Computed values

Calculations on a H interstitial in Cu₃LiSe₄Sr₂ [Pmc2₁, #26] with the study of a defect (r2SCAN+rVV10, against HSE06's band edges) yield an E_f(H_i⁺, EF = E_VBM) of 1.47 eV and a defect formation energy for a midgap Fermi level, minimized over the allowed atomic chemical potentials of 1.89 eV.
Calculations on interstitial H in HgPbP14 [Pnma] with the study of a defect (r2SCAN, against HSE06's band edges) yield an E_f(H_i⁺, EF = E_VBM) of 0.27 eV and a defect formation energy for a midgap Fermi level, minimized over the allowed atomic chemical potentials of 1.28 eV.
Calculations on a H interstitial in Ba₂InSmTe₅ [Cmc2₁, #36] with the study of a defect (r2SCAN+rVV10, against HSE06's band edges) yield an E_f(H_i⁺, EF = E_VBM) of 0.90 eV and a defect formation energy for a midgap Fermi level, minimized over the allowed atomic chemical potentials of 1.58 eV.